Relaxed structures from a DFT study of these cases:
- an O vacancy with added 2 H near the interface of amorphous HfO2 on monolayer WS2
- an O vacancy near the interface of amorphous HfO2 on monolayer WS2

They can include metastable forms and reference structures, such as a clean host or a free molecule. Learned potentials proposed many of the starting structures, and made any amorphous part.

A periodic cell (H10Hf46O95S32W16, charge +3, net moment 1 μB), relaxed in r2SCAN+rVV10:
199
Lattice="12.6808 0 0 0 10.9819 0 0 0 19.6542" pbc="T T T"
S 7.701 1.241 1.495
S 6.12 3.974 1.549
S 9.315 3.957 1.516
S 12.507 3.959 1.534
S 1.411 6.723 1.532
S 7.707 6.724 1.517
S 10.907 6.717 1.488
S 9.311 9.482 1.533
S 12.517 9.494 1.514
S 1.413 1.23 1.558
S 4.548 1.229 1.583
S 10.906 1.22 1.556
S 2.974 3.968 1.593
S 4.54 6.74 1.585
S 2.994 9.486 1.56
S 6.124 9.484 1.57
W 10.921 8.549 3.049
W 2.963 0.315 3.149
W 6.168 0.332 3.128
W 9.255 0.336 3.085
W 12.517 0.325 3.11
W 1.389 3.043 3.138
W 4.563 3.059 3.146
W 7.724 3.051 3.089
W 10.892 3.069 3.097
W 2.977 5.814 3.135
W 6.147 5.808 3.112
W 9.311 5.807 3.057
W 12.487 5.812 3.07
W 7.712 8.548 3.09
W 1.4 8.552 3.091
W 4.557 8.562 3.142
S 12.47 4.004 4.644
S 7.749 6.723 4.646
S 10.886 6.723 4.608
S 9.325 9.44 4.596
S 12.491 9.445 4.622
S 1.391 1.229 4.737
S 4.565 1.226 4.71
S 10.83 1.24 4.667
S 7.745 1.262 4.706
S 2.981 3.983 4.71
S 6.169 3.981 4.679
S 9.307 3.986 4.651
S 1.372 6.73 4.663
S 4.575 6.722 4.695
S 2.962 9.45 4.694
S 6.162 9.469 4.698
H 1.011 4.654 6.474
H 12.613 0.2 6.633
H 9.048 9.932 6.662
H 11.273 7.627 6.776
H 8.855 3.506 7.083
O 11.897 10.831 7.183
O 11.868 2.516 7.29
Hf 10.345 1.343 7.407
O 1.171 4.742 7.431
H 6.157 5.54 7.389
O 12.023 7.676 7.388
O 9.239 10.57 7.368
O 6.642 6.361 7.567
O 3.28 6.574 7.77
O 8.825 2.912 7.861
O 5.17 3.991 7.906
O 4.191 9.939 7.895
O 1.788 9.997 8.007
O 5.068 1.225 8.304
O 2.54 2.75 8.306
Hf 3.394 4.668 8.311
Hf 3.001 0.703 8.438
O 11.133 4.881 8.49
Hf 12.566 9.427 8.526
Hf 12.675 6.067 8.575
Hf 3.13 8.34 8.602
O 7.498 8.997 8.573
Hf 6.514 2.692 8.655
Hf 0.407 2.988 8.736
Hf 5.93 10.287 8.818
O 1.119 7.765 9.07
O 7.467 0.744 9.189
O 10.391 0.799 9.325
Hf 7.142 7.035 9.286
O 0.893 1.178 9.362
Hf 9.07 10.052 9.434
O 9.114 6.445 9.477
O 5.189 8.07 9.504
O 10.711 8.897 9.5
O 7.43 4.496 9.58
Hf 9.538 4.438 9.678
O 0.947 4.582 9.879
O 3.748 5.199 10.246
O 3.146 0.313 10.349
O 5.984 2.594 10.547
O 11.564 3.091 10.458
O 12.181 6.592 10.522
O 0.392 9.83 10.454
O 2.956 8.285 10.686
O 5.77 10.62 10.755
O 8.749 2.789 10.903
O 8.454 8.564 10.914
O 6.398 6.261 11.121
Hf 10.191 7.345 11.053
Hf 4.519 7.025 11.24
O 8.922 0.028 11.301
Hf 1.152 0.599 11.282
Hf 10.384 1.605 11.28
Hf 0.806 8.054 11.271
Hf 7.136 1.089 11.406
O 10.318 5.25 11.396
Hf 6.822 4.221 11.63
Hf 12.299 4.71 11.698
Hf 3.011 4.099 11.842
Hf 4.067 10.29 11.923
O 1.86 2.431 12.09
O 1.524 5.461 12.124
O 11.609 8.329 12.184
O 12.072 0.821 12.257
O 4.965 4.143 12.507
O 5.114 8.6 12.464
O 2.094 10.295 12.504
Hf 8.263 9.319 12.823
O 6.991 2.44 12.985
O 8.203 4.741 13.043
O 9.309 7.407 13.034
O 4.556 0.75 13.052
O 3.739 6.475 13.06
O 1.543 7.951 13.078
O 7.083 10.879 13.127
O 9.842 1.778 13.243
O 12.339 3.623 13.398
O 9.941 9.888 13.573
O 12.19 6.204 13.674
O 2.825 4.076 13.872
Hf 1.8 6.167 14.111
Hf 11.151 0.43 14.19
O 6.034 6 14.22
Hf 11.069 7.995 14.169
Hf 1.326 2.637 14.268
Hf 8.574 3.078 14.316
Hf 8.059 6.34 14.444
Hf 4.987 7.744 14.357
O 7.162 8.353 14.382
Hf 1.619 9.531 14.444
Hf 5.946 0.951 14.487
Hf 4.721 4.517 14.624
O 12.259 9.666 14.57
O 1.735 0.622 14.702
O 3.58 9.171 14.845
O 4.819 2.522 15.229
Hf 11.57 4.851 15.227
O 9.992 6.206 15.189
O 12.447 1.829 15.408
O 0.951 4.641 15.394
O 1.365 7.635 15.429
O 7.549 1.842 15.545
O 10.21 3.324 15.478
O 7.777 4.57 15.525
O 3.524 6.025 15.489
O 5.724 10.393 15.695
O 10.175 0.623 15.849
O 9.94 8.758 15.904
O 2.246 2.658 16.186
O 11.984 6.676 16.392
O 5.26 7.886 16.368
O 7.863 6.983 16.493
Hf 7.088 8.946 16.639
O 5.292 4.579 16.662
O 1.652 9.746 16.673
Hf 1.273 0.788 16.796
Hf 3.921 9.584 16.882
Hf 11.214 2.162 17.109
O 8.091 10.591 17.137
Hf 4.237 2.492 17.192
O 11.817 4.181 17.208
Hf 10.166 7.172 17.172
Hf 0.817 7.824 17.314
O 12.066 0.183 17.436
O 3.341 0.595 17.363
Hf 1.22 4.061 17.384
Hf 7.234 5.132 17.384
Hf 10.245 10.249 17.404
Hf 7.753 1.604 17.549
Hf 3.817 6.086 17.519
O 3.082 7.999 17.837
O 1.622 6.019 17.868
O 5.818 1.642 17.985
O 11.584 8.521 17.992
O 0.521 2.282 18.073
O 7.884 3.487 18.134
O 3.249 4.091 18.079
O 9.747 1.307 18.237
O 5.667 9.496 18.166
O 9.165 5.724 18.279
O 8.909 8.578 18.254
O 5.701 6.162 18.53
H 5.855 10.329 18.625
H 9.536 4.971 18.756
H 5.873 6.856 19.179
H 8.798 8.487 19.21

A periodic cell (H10Hf46O95S32W16, charge +3, net moment 1 μB), relaxed in r2SCAN+rVV10:
199
Lattice="12.6808 0 0 0 10.9819 0 0 0 19.6542" pbc="T T T"
S 1.459 1.402 1.548
S 7.768 1.401 1.503
S 10.978 1.402 1.531
S 6.182 4.145 1.523
S 9.381 4.125 1.503
S 12.565 4.13 1.519
S 1.466 6.895 1.516
S 7.766 6.891 1.493
S 10.966 6.879 1.471
S 3.047 9.658 1.536
S 6.189 9.652 1.542
S 9.379 9.659 1.498
S 12.573 9.657 1.492
S 4.602 1.409 1.556
S 3.034 4.144 1.569
S 4.595 6.915 1.561
W 9.366 5.975 3.039
W 10.979 8.718 3.028
W 3.026 0.489 3.125
W 6.204 0.49 3.101
W 9.363 0.494 3.064
W 12.555 0.478 3.101
W 1.449 3.224 3.12
W 4.626 3.237 3.12
W 7.785 3.234 3.066
W 10.962 3.237 3.086
W 3.031 5.986 3.113
W 6.201 5.982 3.085
W 12.549 5.978 3.059
W 1.455 8.725 3.077
W 4.619 8.735 3.115
W 7.785 8.719 3.062
S 7.792 1.415 4.644
S 10.929 1.396 4.642
S 9.366 4.162 4.628
S 12.531 4.171 4.647
S 7.802 6.895 4.623
S 10.939 6.89 4.582
S 9.391 9.612 4.581
S 12.543 9.609 4.619
S 1.436 1.395 4.692
S 4.625 1.401 4.681
S 3.044 4.155 4.687
S 6.229 4.16 4.652
S 1.433 6.898 4.651
S 4.631 6.897 4.669
S 3.022 9.627 4.673
S 6.227 9.635 4.667
H 1.494 4.742 6.556
H 8.944 10.108 6.689
H 11.218 7.474 6.846
H 5.033 1.239 7.104
H 8.993 3.472 7.191
H 6.308 5.457 7.336
O 11.835 10.678 7.267
O 12.017 2.581 7.402
O 12.036 7.542 7.357
O 9.077 10.776 7.373
Hf 10.645 1.2 7.515
O 1.503 4.684 7.526
O 6.646 6.332 7.572
O 3.506 6.546 7.675
O 5.363 3.849 7.819
O 8.903 2.866 7.95
O 4.201 9.837 7.895
O 1.81 9.786 7.99
O 5.069 1.164 8.077
Hf 3.671 4.682 8.346
Hf 2.897 0.444 8.442
O 10.94 4.988 8.362
Hf 12.517 9.298 8.432
O 7.514 8.946 8.517
Hf 0.829 2.884 8.606
Hf 12.624 5.914 8.597
Hf 3.165 8.195 8.636
Hf 6.739 2.705 8.734
Hf 5.933 10.12 8.859
O 1.203 7.541 9.05
O 7.364 0.682 9.211
O 0.984 1.06 9.289
Hf 7.168 6.99 9.306
O 10.398 0.741 9.426
O 10.647 8.863 9.445
Hf 9.045 10.062 9.425
O 2.858 3.12 9.461
O 9.092 6.438 9.477
O 7.434 4.489 9.589
O 5.24 8.074 9.554
Hf 9.576 4.413 9.693
O 0.571 4.393 9.882
O 3.771 5.416 10.208
O 3.119 0.178 10.35
O 0.381 9.716 10.37
O 5.905 2.566 10.506
O 12.109 6.576 10.457
O 11.16 3.186 10.591
O 2.988 8.245 10.732
O 5.698 10.576 10.758
O 8.514 2.672 10.912
O 8.386 8.546 10.888
Hf 10.146 7.364 11.024
O 6.437 6.229 11.147
Hf 0.809 7.959 11.206
Hf 1.081 0.488 11.265
Hf 10.259 1.575 11.328
Hf 4.559 6.989 11.322
O 8.803 10.957 11.308
Hf 7.024 1.059 11.442
O 10.226 5.33 11.439
Hf 2.942 3.939 11.529
Hf 6.788 4.174 11.633
Hf 12.168 4.695 11.739
Hf 4.013 10.201 11.94
O 1.511 5.371 11.979
O 1.744 2.293 12.067
O 11.982 0.742 12.207
O 11.597 8.274 12.168
O 4.857 4.179 12.354
O 5.182 8.601 12.496
O 2.024 10.216 12.492
Hf 8.207 9.286 12.811
O 4.527 0.692 13.032
O 6.859 2.427 13.03
O 9.246 7.388 13.026
O 1.473 7.865 13.043
O 8.17 4.67 13.052
O 3.72 6.538 13.13
O 7.057 10.859 13.176
O 9.759 1.709 13.289
O 12.268 3.536 13.388
O 9.905 9.831 13.548
O 12.145 6.102 13.597
O 2.768 3.99 13.698
Hf 1.781 6.063 14.016
Hf 11.025 7.928 14.129
Hf 11.119 0.363 14.181
Hf 1.298 2.576 14.192
O 5.984 5.933 14.199
Hf 8.506 3.019 14.332
Hf 8.014 6.282 14.43
Hf 4.993 7.728 14.369
O 7.136 8.305 14.411
Hf 1.569 9.433 14.419
Hf 5.88 0.886 14.503
Hf 4.626 4.443 14.519
O 12.211 9.589 14.577
O 1.679 0.538 14.672
O 3.544 9.124 14.821
O 9.95 6.137 15.149
O 4.756 2.475 15.183
Hf 11.531 4.771 15.187
O 0.913 4.56 15.331
O 12.407 1.758 15.382
O 1.372 7.526 15.385
O 10.157 3.26 15.486
O 7.751 4.519 15.533
O 3.421 5.834 15.481
O 7.489 1.776 15.56
O 5.678 10.3 15.7
O 10.134 0.544 15.843
O 9.879 8.699 15.896
O 2.225 2.59 16.135
O 11.944 6.631 16.304
O 5.205 7.792 16.38
O 7.816 6.919 16.493
O 5.248 4.497 16.629
Hf 7.052 8.883 16.641
O 1.61 9.667 16.642
Hf 1.238 0.719 16.745
Hf 3.867 9.512 16.868
Hf 11.183 2.097 17.081
Hf 10.13 7.1 17.129
Hf 4.196 2.447 17.153
O 11.788 4.127 17.174
O 8.047 10.522 17.177
O 3.3 0.526 17.33
Hf 1.189 3.99 17.32
Hf 0.788 7.739 17.256
O 12.033 0.114 17.427
Hf 7.17 5.064 17.369
Hf 10.216 10.178 17.395
Hf 7.713 1.547 17.549
Hf 3.768 5.995 17.474
O 1.569 5.937 17.847
O 3.031 7.917 17.816
O 5.769 1.571 17.962
O 0.491 2.221 18.032
O 11.56 8.433 17.964
O 3.203 4.009 18.074
O 9.717 1.258 18.232
O 7.817 3.43 18.161
O 5.614 9.416 18.171
O 9.13 5.66 18.256
O 8.894 8.499 18.263
O 5.636 6.089 18.532
H 5.806 10.269 18.59
H 9.507 4.882 18.685
H 5.794 6.875 19.07
H 8.767 8.303 19.198

A periodic cell (H10Hf46O95S32W16, charge +4), relaxed in r2SCAN+rVV10:
199
Lattice="12.6808 0 0 0 10.9819 0 0 0 19.6542" pbc="T T T"
S 7.755 1.485 1.503
S 10.972 1.492 1.526
S 6.172 4.224 1.533
S 9.373 4.205 1.507
S 12.562 4.212 1.527
S 1.46 6.973 1.52
S 7.757 6.97 1.488
S 10.961 6.953 1.467
S 3.041 9.745 1.534
S 6.176 9.744 1.539
S 9.371 9.742 1.481
S 12.57 9.743 1.48
S 1.457 1.495 1.558
S 4.594 1.499 1.56
S 3.023 4.231 1.584
S 4.585 6.995 1.561
W 9.355 6.057 3.037
W 7.777 8.803 3.049
W 10.973 8.8 3.012
W 3.023 0.573 3.127
W 6.193 0.578 3.107
W 9.356 0.576 3.053
W 12.546 0.562 3.095
W 1.441 3.314 3.138
W 4.611 3.321 3.132
W 7.78 3.314 3.07
W 10.956 3.323 3.089
W 3.024 6.07 3.126
W 6.193 6.068 3.086
W 12.543 6.059 3.063
W 1.448 8.808 3.072
W 4.612 8.82 3.112
S 7.79 1.492 4.645
S 10.921 1.475 4.633
S 9.359 4.246 4.632
S 7.795 6.986 4.618
S 10.928 6.973 4.576
S 9.386 9.693 4.56
S 12.535 9.695 4.602
S 1.426 1.471 4.696
S 4.615 1.484 4.691
S 3.028 4.247 4.715
S 6.225 4.246 4.652
S 12.521 4.256 4.661
S 1.421 6.987 4.654
S 4.627 6.986 4.671
S 3.015 9.709 4.669
S 6.222 9.718 4.662
H 11.341 8.059 6.597
H 8.867 9.997 6.695
H 4.873 3.138 6.973
H 8.821 3.399 7.149
H 6.232 5.447 7.192
O 12.066 7.944 7.225
O 11.906 10.818 7.2
O 9.086 10.638 7.383
Hf 10.549 1.147 7.451
O 11.785 2.699 7.484
O 6.596 6.266 7.542
O 3.38 6.55 7.614
O 5.145 3.761 7.671
H 11.174 4.082 7.699
O 8.817 2.813 7.928
O 4.249 9.832 7.855
O 1.185 4.838 8.039
O 1.887 9.883 7.966
O 2.579 2.632 8.121
O 5.128 1.124 8.235
Hf 3.284 4.712 8.213
O 10.885 4.931 8.178
Hf 12.506 6.251 8.31
Hf 3.064 0.579 8.387
O 7.513 8.889 8.537
Hf 12.646 9.59 8.535
Hf 3.163 8.252 8.579
Hf 6.639 2.489 8.746
Hf 0.616 2.869 8.762
Hf 5.967 10.17 8.804
O 1.119 7.677 8.967
O 7.465 0.66 9.227
O 0.908 0.966 9.284
Hf 7.096 6.94 9.263
O 10.449 0.628 9.378
O 9.054 6.319 9.446
Hf 9.089 9.945 9.439
O 5.176 7.968 9.496
O 10.711 8.767 9.477
O 7.334 4.374 9.568
Hf 9.451 4.314 9.701
O 3.61 5.102 10.123
O 3.189 0.21 10.3
O 11.245 3.139 10.342
O 12.16 6.323 10.274
O 0.472 9.674 10.526
O 5.919 2.46 10.563
O 1.045 3.617 10.556
O 2.941 8.136 10.656
O 5.823 10.453 10.743
O 8.607 2.666 10.892
O 8.423 8.457 10.886
Hf 10.135 7.243 10.993
O 6.356 6.16 11.091
Hf 0.812 7.792 11.192
Hf 1.184 0.49 11.298
Hf 10.323 1.536 11.251
Hf 4.478 6.892 11.271
O 8.865 10.91 11.292
O 10.246 5.199 11.406
Hf 7.06 0.982 11.499
Hf 6.723 4.119 11.643
Hf 12.216 4.586 11.733
Hf 2.788 3.951 11.756
Hf 4.089 10.189 11.89
O 1.443 5.545 11.993
O 11.627 8.058 12.097
O 12.057 0.789 12.172
O 2.064 2.101 12.343
O 4.825 4.127 12.393
O 5.11 8.493 12.438
O 2.171 10.262 12.543
Hf 8.259 9.23 12.804
O 4.756 0.661 12.912
O 6.918 2.4 13.024
O 8.149 4.661 13.02
O 9.28 7.328 13.015
O 1.483 7.909 13.034
O 3.693 6.459 13.101
O 9.809 1.704 13.219
O 7.184 10.829 13.243
O 12.381 3.487 13.36
O 9.984 9.773 13.477
O 12.179 6.075 13.691
O 2.692 4.088 13.783
Hf 1.728 6.104 14.073
Hf 11.051 7.906 14.112
Hf 11.138 0.359 14.151
O 5.995 5.889 14.201
Hf 1.356 2.504 14.292
Hf 8.551 3.013 14.299
Hf 8.034 6.255 14.424
Hf 4.973 7.667 14.356
O 7.136 8.26 14.366
Hf 1.604 9.444 14.431
Hf 5.934 0.877 14.527
O 12.244 9.59 14.497
Hf 4.621 4.449 14.551
O 1.761 0.499 14.771
O 3.553 9.056 14.858
O 4.734 2.441 15.16
O 9.984 6.14 15.161
Hf 11.552 4.762 15.269
O 12.437 1.701 15.383
O 0.92 4.549 15.418
O 1.29 7.545 15.413
O 7.529 1.784 15.545
O 10.206 3.225 15.456
O 7.802 4.501 15.522
O 3.454 5.907 15.49
O 5.677 10.292 15.697
O 10.161 0.512 15.81
O 9.946 8.675 15.867
O 2.243 2.569 16.198
O 5.235 7.775 16.369
O 11.96 6.522 16.463
O 7.838 6.906 16.479
O 5.264 4.471 16.611
Hf 7.056 8.86 16.627
O 1.628 9.631 16.694
Hf 1.27 0.671 16.82
Hf 3.89 9.481 16.889
Hf 11.209 2.049 17.087
Hf 10.138 7.09 17.145
O 8.065 10.507 17.112
Hf 4.218 2.419 17.164
O 11.788 4.054 17.232
Hf 0.793 7.716 17.319
O 12.043 0.082 17.433
O 3.328 0.497 17.378
Hf 1.198 3.967 17.39
Hf 7.196 5.044 17.359
Hf 10.227 10.153 17.38
Hf 7.741 1.526 17.537
Hf 3.788 5.981 17.5
O 3.059 7.891 17.842
O 5.801 1.543 17.944
O 1.606 5.915 17.898
O 11.564 8.438 17.976
O 0.508 2.176 18.074
O 7.844 3.41 18.142
O 3.239 3.987 18.089
O 9.73 1.214 18.218
O 8.894 8.502 18.246
O 5.649 9.384 18.172
O 9.131 5.65 18.26
O 5.663 6.058 18.53
H 5.84 10.228 18.609
H 9.512 4.88 18.701
H 5.829 6.82 19.099
H 8.76 8.325 19.184

A periodic cell (H10Hf46O95S32W16, charge +2), relaxed in r2SCAN+rVV10:
199
Lattice="12.6808 0 0 0 10.9819 0 0 0 19.6542" pbc="T T T"
S 7.839 1.506 1.524
S 9.465 4.222 1.537
S 1.542 6.998 1.539
S 7.845 6.992 1.513
S 11.048 6.971 1.495
S 9.453 9.762 1.506
S 12.65 9.776 1.515
S 1.547 1.522 1.565
S 4.664 1.52 1.587
S 11.06 1.503 1.568
S 3.1 4.243 1.609
S 6.256 4.242 1.555
S 12.649 4.225 1.566
S 4.666 7.031 1.583
S 3.12 9.781 1.565
S 6.263 9.772 1.558
W 11.05 8.819 3.038
W 6.276 0.605 3.126
W 9.428 0.594 3.085
W 12.66 0.604 3.129
W 7.863 3.333 3.095
W 11.041 3.336 3.127
W 3.106 6.094 3.139
W 6.274 6.091 3.101
W 9.442 6.076 3.067
W 12.635 6.083 3.093
W 1.531 8.831 3.095
W 7.856 8.826 3.074
W 4.697 8.854 3.135
W 3.085 0.613 3.168
W 1.528 3.309 3.178
W 4.696 3.341 3.158
S 7.87 7.003 4.645
S 11.016 7.001 4.602
S 9.466 9.708 4.585
S 12.619 9.713 4.631
S 4.691 1.512 4.729
S 7.868 1.516 4.678
S 10.999 1.488 4.687
S 3.125 4.265 4.741
S 6.311 4.276 4.672
S 9.441 4.264 4.661
S 12.606 4.279 4.696
S 1.515 7.012 4.677
S 4.71 7.013 4.685
S 3.095 9.733 4.699
S 6.305 9.747 4.687
S 1.526 1.504 4.777
H 8.999 10.135 6.641
H 11.402 7.346 6.776
H 4.758 2.807 7.072
H 8.923 3.322 7.159
O 11.935 10.677 7.299
H 6.344 5.367 7.39
O 12.149 7.439 7.388
O 9.146 10.748 7.374
Hf 10.725 1.162 7.541
O 12.016 2.674 7.535
O 5.239 3.526 7.531
O 3.397 6.745 7.478
O 1.65 4.777 7.642
O 4.255 9.731 7.831
H 11.28 4.019 7.87
O 8.924 2.786 7.972
O 5.899 5.995 7.973
O 1.862 9.721 8.029
Hf 3.711 4.929 8.162
O 5.117 1.019 8.263
O 10.968 4.877 8.296
Hf 3.075 0.418 8.359
Hf 1.132 2.887 8.398
Hf 12.588 9.24 8.418
O 7.493 8.871 8.456
Hf 0.176 5.842 8.583
Hf 6.634 2.411 8.737
Hf 3.197 8.199 8.705
Hf 5.921 10.101 8.865
O 1.242 7.466 9.131
O 7.451 0.597 9.23
O 1.127 1.101 9.231
Hf 7.068 6.976 9.337
O 10.426 0.652 9.431
O 3.037 3.232 9.415
O 8.988 6.31 9.373
O 10.641 8.768 9.39
Hf 9.047 9.983 9.384
O 7.324 4.32 9.548
O 5.228 8.07 9.614
Hf 9.437 4.293 9.707
O 0.625 4.205 9.935
O 3.599 5.643 10.028
O 3.153 0.104 10.315
O 12.081 6.465 10.404
O 0.378 9.666 10.357
O 5.875 2.444 10.538
O 11.059 3.158 10.564
O 8.348 8.456 10.821
O 5.765 10.515 10.8
O 8.501 2.611 10.921
Hf 10.116 7.29 10.935
O 2.992 8.233 10.854
O 6.444 6.208 11.127
Hf 1.124 0.47 11.179
Hf 0.768 7.876 11.224
Hf 10.274 1.502 11.308
Hf 2.778 3.992 11.337
O 8.81 10.864 11.294
O 10.148 5.281 11.385
Hf 4.514 6.873 11.404
Hf 7.045 1 11.493
Hf 6.695 4.116 11.581
Hf 12.109 4.641 11.668
O 1.441 5.483 11.923
Hf 4 10.107 11.883
O 1.733 2.295 12.002
O 4.725 4.388 12.136
O 11.533 8.201 12.1
O 12.001 0.724 12.177
O 5.222 8.539 12.478
O 2.023 10.238 12.49
Hf 8.185 9.237 12.771
O 4.527 0.568 13.044
O 6.757 2.428 13.02
O 8.09 4.638 13.006
O 9.201 7.344 12.975
O 1.393 7.878 13.062
O 3.662 6.584 13.234
O 7.116 10.856 13.237
O 9.718 1.658 13.259
O 12.246 3.523 13.335
O 9.886 9.779 13.511
O 2.712 4.006 13.609
O 12.097 6.089 13.592
Hf 1.713 6.053 14.011
Hf 1.278 2.568 14.134
Hf 10.976 7.904 14.086
Hf 11.104 0.332 14.151
O 5.928 5.93 14.174
Hf 8.46 2.992 14.292
Hf 7.975 6.246 14.394
Hf 5.006 7.776 14.379
O 7.141 8.278 14.409
Hf 1.545 9.437 14.403
Hf 5.829 0.843 14.504
Hf 4.54 4.463 14.482
O 12.18 9.558 14.538
O 1.657 0.532 14.656
O 3.504 9.094 14.834
O 4.715 2.478 15.121
O 9.913 6.13 15.12
Hf 11.486 4.75 15.164
O 12.375 1.743 15.331
O 0.861 4.527 15.294
O 10.117 3.237 15.435
O 1.336 7.509 15.39
O 7.46 1.757 15.533
O 7.725 4.496 15.499
O 3.306 5.716 15.522
O 5.648 10.217 15.671
O 10.111 0.511 15.806
O 9.856 8.675 15.875
O 2.202 2.588 16.09
O 11.91 6.577 16.325
O 5.167 7.741 16.395
O 7.786 6.887 16.477
O 5.214 4.48 16.586
O 1.578 9.655 16.636
Hf 1.221 0.71 16.715
Hf 7.028 8.847 16.661
Hf 3.829 9.484 16.874
Hf 11.158 2.068 17.041
Hf 4.166 2.45 17.104
O 11.751 4.088 17.141
Hf 10.097 7.081 17.111
O 8.019 10.498 17.148
O 3.281 0.515 17.285
Hf 1.159 3.974 17.287
Hf 7.138 5.038 17.343
Hf 0.754 7.715 17.254
O 12.01 0.097 17.384
Hf 10.195 10.157 17.373
Hf 7.69 1.526 17.516
Hf 3.729 5.965 17.479
O 2.985 7.891 17.814
O 5.741 1.552 17.889
O 1.529 5.91 17.852
O 11.523 8.425 17.94
O 0.469 2.203 17.992
O 7.798 3.406 18.125
O 3.168 3.978 18.062
O 9.696 1.23 18.194
O 9.093 5.643 18.239
O 5.581 9.395 18.17
O 8.858 8.484 18.253
O 5.599 6.005 18.533
H 5.772 10.232 18.619
H 9.466 4.882 18.703
H 5.741 6.692 19.198
H 8.734 8.277 19.187
